Calculated properties

Q: What does PBEsol give for Si: silicon with 1 As added and 3 Si removed, in charge state −1, structure 76a90c?
A: The energy from the start is -0.52 eV.

Q: What does r2SCAN meta-GGA give for a (1 1 0)-oriented BeZnAl6As8 surface (F-43m)?
A: The surface energy is 0.72 J/m2.

Task: estimate the r2SCAN meta-GGA result for a (1 1 1)-oriented LuZrOs2 surface (Fm-3m).
Answer: surface energy 2.61 J/m2

Task: estimate the r²SCAN+rVV10 result for Lu2PoO2 (I4/mmm).
Answer: volume 18.4 Å³/atom